La4Mg3Ni (P4/mmm)
functional: r²SCAN
average Bader volume per La atom: 29.8 Å^3
average Bader volume per Mg atom: 28.6 Å^3
average Bader volume per Ni atom: 26.2 Å^3

Nb2Mn3Fe (C2)
functional: r²SCAN
average Bader volume per Nb atom: 15.8 Å^3
average Bader volume per Mn atom: 13.3 Å^3
average Bader volume per Fe atom: 13.9 Å^3